Simulation summary

crystal; space group; system; method; remark; result
beta-zinc molybdate; -; substitutional vanadium on the Zn site, 1 of 4 replaced; BEEF-vdW; -; "net spin moment of the cell 3 μB; largest spin moment on one atom 2.017 μB"
scheelite-type CaMoO4; I41/a; Gd substituting for Ca, 1 in 4; PBEsol+SOC; doubtful: the run may have ended in a false, metastable or unconverged electronic or spin state; net spin moment of the cell 6.82 μB
tetragonal K3Ni2F7; I4/mmm; point defect Se(F) (site 3 of 3), 1 of 14 replaced; r²SCAN; not the ground state; "net spin moment of the cell 8.999 μB; largest spin moment on one atom 1.765 μB"
cubic Cs2SrCdCl6; Fm-3m; point defect Sr(i)×, 30-atom simulation cell; r²SCAN; -; "net spin moment of the cell 0.000 μB; largest spin moment on one atom 0.379 μB"
cubic Tl2ReCl6; Fm-3m; point defect Cd(Tl), 1 of 8 replaced; SCAN+rVV10; not the ground state; "net spin moment of the cell 11 μB; largest spin moment on one atom 2.359 μB"
Sc2In3Ga3N8; P3m1; neutral In vacancy (site 3 of 3), 48-atom cell; r²SCAN; -; "net spin moment of the cell 3 μB; largest spin moment on one atom 0.703 μB"
orthorhombic Sc2MnTeO8; Cmmm; point defect V(O)× (next to 1 Mn and 2 Sc), 24-atom simulation cell; r²SCAN; -; "net spin moment of the cell 8 μB; largest spin moment on one atom 3.418 μB"
cubic KSrRhH6; F-43m; point defect V(Rh)×, 36-atom simulation cell; GGA-PBEsol; doubtful; "net spin moment of the cell 0.403 μB; largest spin moment on one atom 0.036 μB"
rutile NiF2; P42/mnm; Cl substituting for F, 1 in 16; DFT-LDA; -; "net spin moment of the cell 0.000 μB; largest spin moment on one atom 1.570 μB"
IrNi6Cu; P4/mmm; Fe substituting for Ni (next to 4 Ir and 8 Ni), 1 in 24; BEEF-vdW; doubtful; net spin moment of the cell 16.29 μB
Mg2TeO5; C2/c; neutral Mg-on-Te antisite, 48-atom cell; r²SCAN; -; "net spin moment of the cell 4 μB; largest spin moment on one atom 0.805 μB"
3R beta-CuCNS; R3m; B substituting for C, 1 in 13; GGA-PBEsol; doubtful; "net spin moment of the cell 0.496 μB; largest spin moment on one atom 0.079 μB"